rev-vdW-DF2 predicts that the WOCl3–Cl bond-breaking step WOCl4* → WOCl3* + Cl* on Si-terminated t-WSi2(112) with 3.2 N(CH3)2 nm⁻² preadsorbed (slab area 1.24 × 10⁻¹⁴ cm² per cell) (remark: this method missed its lab check on clean surfaces' barriers; the layer rearranges into a higher form than its reference, and a lower one may exist; any barrier to entering the layer is left out) has an apparent activation barrier, referenced to the gas-phase reactant of -1.13 eV.

rev-vdW-DF2 predicts that the band of the antisymmetric Ru-C stretch of CH bonded to two C and Ru (mixed with the skeletal bend at CH bonded to two C and Ru; one mode per cell) at the reacting site before the step O-Ru(C5H5)* + H2O → O-Ru(OH)* + CpH (earlier: RuCp2 binds at O-H and loses Cp as CpH) on α-cristobalite SiO2(101) slab bearing 4.9 single silanols (≡Si-OH) per square nanometer of surface (computational cell 1.6 nm² in area) has a mean length of the bonds involved in the stretch of 2.096 Å.

r2SCAN on HSE06 geometries predicts that a technetium-for-gallium substitution in IGZO (InGaZnO4) in #10 (Ga and Zn ordered in rows, charge 0, spin 2, about Cs symmetry, nucleus: Tc with 5 O at 2.00 to 2.20 Å, part of the defect and with the most spin) (remark: transition-metal guests' couplings missed their lab check; the orbital term is left out, and may be large) has a ⁹⁹Tc Fermi-contact hyperfine constant of -224 MHz and a technetium-99 anisotropic hyperfine coupling b (A∥ = a + 2b) of -25.8 MHz.

PW6B95-D3(BJ)//ωB97X-D3(BJ) gives the gas-phase abstraction Ni(Me-amd)2 + OH → Ni(CH3NC(CH2)NCH3)(Me-amd) + H2O (Me-amd: N,N'-dimethylacetamidinate) (remark: the same calculation in ωB97M-V missed its lab check on activation energies) a doublet TS enthalpy relative to isolated reactants (T = 298 K) of -68.0 kJ/mol.

r2SCAN+rVV10 gives the band of the Hf-O stretch of O bonded to Hf and three La (mixed with the La-O stretch of O bonded to Hf and three La; Hf-O stretch of O bonded to Hf and two La; one mode per cell) at the reacting site after the step HfCl4 → HfCl3* + Cl* on bare hexagonal La2O3(0001) (1.2 nm² cell) (remark: other bonds also changed, which the equation doesn't show; the product may have lower forms) a mean length of the bonds involved in the stretch of 1.996 Å, a longitudinal Cartesian force constant between the bonded atoms of 13.0 eV/Å² and a weight of the assigned motion in the band of 44 %.

GGA-PBEsol predicts that Al at the coincidence boundary between Ir (111) and TiN (001) (solute coverage 1 atom per 1.02 nm², 16:11 coincidence cell, 4.3° rotation, TiN strained 3.6% and 0.3%) (remark: the same calculation in r2SCAN missed its lab check; an idealized interface, with no sites tried inside the TiN) has a change in Griffith work of interfacial separation per solute atom (Rice-Wang, negative if embrittling), solute on the TiN fracture surface of 2.68 eV.

r2SCAN+rVV10 predicts that the reaction Si-O + HCl → Si-Cl + H-O of one molecule with one Si-O bond in non-crystalline Si4O5N2 (selected typical bond: 1.61 Å, target Si coordination: 2 O and 2 N, leaving O coordination: 2 Si, bond angle at that O: 167°, reported for the reaction's final state) (remark: a learned potential made the glass) has a r(Si_attacked–O_leaving) of 2.45 Å, a r(Si_attacked–Cl_molecule) of 2.03 Å, a distance between the Cl of the molecule and the transferred H of 4.06 Å and a distance between the leaving-group oxygen and the transferring hydrogen of 0.97 Å.

r2SCAN+rVV10//rev-vdW-DF2 predicts that H2 adsorbate on Ir(111) with a preadsorbed Me-amd density of 2.5 nm⁻² (1.61 nm² cell, Me-amd: N,N'-dimethylacetamidinate) (remark: the same calculation in rev-vdW-DF2 missed its lab check on clean surfaces) has an adsorption energy (negative values indicate binding) of -0.10 eV.

rev-vdW-DF2 gives NiI2 adspecies on the Al termination of Ni2Al3(10-11) a zero-point energy change on adsorption (ΔZPE) of 0.02 eV, a Bader net charge Q_ads of -2.66 e, an adsorption-induced work function change at a coverage of one adsorbate per 1.21 nm² of 0.62 eV and a highest harmonic vibrational frequency of the adsorbate of 213 cm⁻¹.

HSE gives a substitutional Zn atom (Zn_C) in cubic diamond (C) (charge +1, spin 3/2, about Td symmetry, nucleus: C with 4 C at 1.53 to 1.54 Å, 3.72 Å from the atom with the most spin, mean of 12 alike) an A_iso(¹³C) of 1.49 MHz, a ¹³C anisotropic hyperfine parameter b (A∥ = a + 2b) of 0.56 MHz, a spin density integrated over the atom's Voronoi cell of 0.009 electrons, a site-projected net spin of s character (PAW sphere) of 0.001 electrons and a p-orbital spin population in the atom's PAW sphere of 0.006 electrons.

rev-vdW-DF2 gives an isolated Au atom on H–Si(111) with one H bonded to every outermost Si atom (any adsorbate–surface reaction included) (remark: the same calculation in r2SCAN+rVV10 missed its lab check; it reacts with the surface, and a lower structure may well be missing) an adatom adsorption energy vs. free atom, sign chosen so that positive means bound of 1.37 eV.

HISS gives a Tc-for-Al substitution (Tc_Al) in alpha-Al2O3 (spin-polarized, total moment 3 μB at charge state +1 and 2 μB at charge state 0) a ΔQ in the one-dimensional configuration coordinate diagram (+1/0) of 0.94 amu^½ Å and a max. atomic displacement, +1/0 of 0.08 Å.

RPBE gives a single W adatom on Al(111) with In in a quarter of its top layer (remark: the same calculation in r2SCAN+rVV10 missed its lab check on metal adatoms; the adatom is metastable, as it's lower once it enters or rearranges the surface; functionals disagree on its spin; the added element's arrangement is assumed) a ΔE_ads from the free atom (negative = exothermic) of -4.508 eV.

r2SCAN+rVV10 gives a shorted capacitor of wurtzite Al0.67Sc0.33N (0001) on Pt(111) and under W-ended WN(0001) (8 cation planes thick, ordered alloy with zigzag chains of the rarer cation, fcc Pt and NiAs-type WN strained to fit the film, abrupt single-domain model, polarized away from the top interface) (remark: not checked against measurements) a film-center-to-bulk ratio of out-of-plane polarization of 107 %.

r²SCAN gives an O atom (bonded to 3 Ga; 2.75 Å from the defect) at an O vacancy (charge +2; the missing O was bonded to 3 Ga; nearest metals Ga at 1.8 Å, Ga at 2.5 Å, Ga at 2.5 Å, Ga at 2.5 Å and Ga at 3.1 Å) in amorphous Ga2O3 (remark: such values missed their lab check; a learned potential made the glass; includes a lasting rearrangement of the glass) a ¹⁷O quadrupole coupling C_Q (eQV_zz/h) of 5.95 MHz and an asymmetry η_Q of the quadrupole coupling tensor of 0.86.

r2SCAN with a full core hole gives an O atom (neighbours Ga at 1.84 Å (which has 4 O), Ga at 1.85 Å (5 O), In at 2.24 Å (5 O)) in a-InGaO (In:Ga = 1:5) (melt-quench model no. 3, without defects, 1 eV smearing, energy calibration from the experimental ZnO peak position) (remark: not checked against measurements; a learned potential made the glass) an O K-edge XAS peak cross-section (1st of 5 peaks) of 0.96 Mb, an O K-edge absorption cross section at the 2nd of 5 peaks of 1.02 Mb, an O K-edge XANES peak cross-section (peak 3 of 5) of 0.75 Mb, an O K-edge XAS peak cross-section (peak 4 of 5) of 0.57 Mb and an O K-edge XAS peak cross-section (peak 5 of 5) of 0.43 Mb.

r2SCAN ΔSCF gives an O atom (neighbours Zn at 1.94 Å (which has 4 O), Zn at 2.00 Å (3 O), Zn at 2.00 Å (4 O), Zn at 2.13 Å (4 O); 2.59 Å from the defect) at an O vacancy (charge 0; the missing O was bonded to 4 Zn; nearest metals Zn at 1.6 Å, Zn at 1.8 Å, Zn at 1.9 Å, Zn at 2.1 Å and Zn at 3.5 Å) in a-InZnO (In:Zn = 1:3) (remark: not checked against measurements; a learned potential made the glass) an O 1s core-level shift (CLS) from the mean O binding energy in the pristine film of 0.24 eV.

LAK on r2SCAN geometries predicts that a Zn atom (bonded to 4 O; 2.35 Å from the defect) at an O vacancy holding one H (charge -1; as H on metal; the missing O was bonded to 1 In and 3 Zn; nearest metals Zn at 1.9 Å, Zn at 2.0 Å, Zn at 2.1 Å, In at 2.6 Å and Zn at 3.1 Å) in a-InZnO (In:Zn = 1:5) (remark: such values missed their lab check; a learned potential made the glass; metals trap two of the electrons, and in HSE06 such forms are almost never as stable as charge +1) has a ⁶⁷Zn quadrupole coupling C_Q (eQV_zz/h) of 30.1 MHz.

optB88-vdW//rev-vdW-DF2 predicts that adsorbed C2H5 on chd-precovered (1.9 nm⁻²) Ru(0001) (1.59 nm² cell, chd: 1,3-cyclohexadiene) (remark: the same calculation in rev-vdW-DF2 missed its lab check on clean surfaces) has a formation energy referenced to gas-phase CH4 and H2 of 0.94 eV.

PBE0-D3(BJ)/SMD//B3LYP-D4 gives the splitting of the silicon model compound SiF3-SiH2F at the Si-Si bond by the F⁻ anion in water (explicit solvation by 3 further H2O, 1 mol dm⁻³ etchant, by an associative mechanism) (remark: this method missed its lab check; no saddle was found, so a constrained structure stands in for it) a Gibbs free energy change at 25 °C from the separated reactants to transition state 1 (Si-F bond-forming step) of 36.8 kJ/mol and a TS3 Gibbs energy relative to the reactant asymptote, Si-Si bond rupture, 25 °C of 49.9 kJ/mol.

RPBE at r2SCAN's lattice predicts that Ba on Hf's site next to S on O's site in monoclinic HfO2 in P21/c (charge +2, at a 3-fold site of O, C1 symmetry) has an interatomic distance d_S–O from the defect S, averaged over 2 adjacent O atoms of 1.670 Å.

GGA-PBEsol gives the band of the C-H stretch of CH3 bonded to N (the 3rd highest in wavenumber of 3 such; one mode per cell) at the reacting site after the step N-H* + Hf(NMe2)4 → N-Hf(NMe2)3* + HNMe2 on amorphous Si3N4 with 4.3 NH2 and 4.3 NH per nm² (1.2 nm² cell) (remark: such values missed their lab check in r2SCAN+rVV10; one small patch, and a learned potential made the glass; the product may have lower forms) a harmonic vibrational frequency of 2872 cm⁻¹.

r²SCAN predicts that an In atom (bonded to 6 O; 2.65 Å from the defect) at interstitial H (charge -1; as a hydroxyl; nearest metals In at 2.5 Å, In at 2.7 Å, In at 2.8 Å, In at 2.8 Å and In at 3.1 Å) in a-InZnO (In:Zn = 1:1) (remark: such values missed their lab check, which had only other elements; a learned potential made the glass; it may ionize in a larger cell; metals trap two of the electrons, and in HSE06 such forms are almost never as stable as charge +1) has an indium-115 quadrupolar coupling C_Q of 143 MHz and an asymmetry η_Q of the quadrupole coupling tensor of 0.16.

r²SCAN predicts that the 14 non-hydroxyl O atoms (those within 4 Å of the defect) at interstitial H (charge +1; as a hydroxyl; nearest metals Ga at 2.3 Å, Ga at 2.4 Å, Ga at 2.6 Å, Zn at 2.6 Å and Zn at 3.0 Å) in amorphous Ga-Zn oxide (Ga:Zn = 2:1) (remark: not checked against measurements; a learned potential made the glass; without the cell's charged background, about 0.2 eV higher per unit of positive charge) has an average initial-state O 1s core-level binding energy shift relative to the same atoms in the defect-free structure of 0.20 eV.

RPBE-D3//r2SCAN+rVV10 gives Mo(CO)6/hydroxylated wz-ZnO(0001) with a bridging OH coverage of 5.6 nm⁻² (non-dissociative adsorption, θ = 0.92 nm⁻²) (remark: not checked against measurements; the slab has an unscreened polarization field; a bond of the surface opens) an E_ads (negative for stable adsorption) of -1.12 eV.

RPBE on rescaled rev-vdW-DF2 geometries gives Sc in place of one Ti atom 1.0 Å below the Si-terminated C54-TiSi2(111) surface (axes a < b < c) (remark: the same calculation in rev-vdW-DF2 missed its lab check on pure metals; the clean surface is partly reconstructed) a Sc-for-Ti substitution energy vs. solid scandium and titanium of 0.14 eV and a solute segregation energy (zero at the corresponding site 4.7 Å deep, negative where this site is more stable) of -0.59 eV.

DD-PBE0 predicts that a single H trapped at an O vacancy in amorphous In–Sb–O with an In:Sb cation ratio of 5:1 (6 sampled electron trap sites, E_F at the CBM) (remark: a learned potential made the glass; not checked against measurements) has a proportion of sites with a stable charge of +1 of 100 %.

PW6B95-D3(BJ)//ωB97X-D3(BJ) predicts that the protonolysis channel of the gas-phase YCl3 + (CH3)2NNH2 reaction leading to Y(CH3N(CH3)NH)Cl2 + HCl (remark: the same calculation in ωB97M-V missed its lab check on transition metals' reaction enthalpies) has a ΔH_r(T = 298 K) of 39.6 kJ/mol.

r²SCAN gives an In atom (neighbours O at 2.09, 2.10, 2.18, 2.21, 2.26 and 2.51 Å; nearest metal Zn at 2.96 Å; 6.87 Å from the defect) at an O vacancy holding one H (charge 0; as H on metal; the missing O was bonded to 3 In and 1 Ga; nearest metals Ga at 1.8 Å, In at 2.3 Å, In at 2.5 Å, In at 2.8 Å and In at 3.5 Å) in amorphous InGaZnO_x (In/Ga/Zn molar ratio 10/1/1) (remark: not checked against measurements; a learned potential made the glass; it may ionize in a larger cell; this method's Ga and In couplings were 30 to 70% too small in two measured radicals; the isotropic part lacks core polarization; this form is never the stable one in HSE06) a Fermi contact term for ¹¹⁵In of 160 MHz, an A_min(¹¹⁵In) (hyperfine principal value of smallest magnitude) of 155 MHz, a second-strongest principal hyperfine coupling to the indium-115 nucleus of 156 MHz and a principal ¹¹⁵In hyperfine coupling constant of greatest magnitude of 169 MHz.

PW6B95-D3(BJ)//ωB97X-D3(BJ) predicts that the gas-phase abstraction Ru(cod)(CO)3 + CH3 → Ru(cyclo[CH2CH2CHCHCH2CHCHCH])(CO)3 + CH4 (cod: 1,5-cyclooctadiene) (remark: the same calculation in ωB97M-V missed its lab check on transition metals' reaction enthalpies) has a ΔH_r(T = 298 K) of -96.5 kJ/mol.

a mean-field microkinetic model on RPBE//rev-vdW-DF2 (worse than guessing on published processes) gives thermal ALD of Ni on Ni(111) from Ni(iPr-dad)2, then chd (doses: 10 Pa for 2 s then 100 Pa for 10 s, with 5 s purges, chd: 1,3-cyclohexadiene, iPr-dad: 1,4-diisopropyl-1,4-diazabutadiene) (remark: this model missed its lab check; the model has no sink for the precursor's carbon, so any that stays limits growth; no growth of Ni; that may be false, as this functional puts deposition too far uphill) a net number of Ni atoms deposited per unit area per cycle at 100 °C of 0.00 atoms/nm², a net number of Ni atoms deposited per unit area per cycle at 200 °C of 0.00 atoms/nm², a net number of Ni atoms deposited per unit area per cycle at 300 °C of 0.00 atoms/nm² and a net number of Ni atoms deposited per unit area per cycle at 400 °C of 0.00 atoms/nm².

r²SCAN predicts that substitutional Cu on Ru sites at the RuAl(110)/TaN(0001) interface (WC-type TaN, Ta-terminated) (solute coverage 1 atom per 1.51 nm², 6:10 coincidence cell, 24.7° rotation, TaN strained 1.6% and -0.5%) (remark: not checked against measurements; an idealized interface, with no sites tried inside the TaN; its electronic state is unsure; the host has moments that may be an artifact; the conductor would break within itself first) has a substitutional-solute segregation energy to the RuAl fracture surface from bulk RuAl (negative for favorable segregation) of -0.53 eV.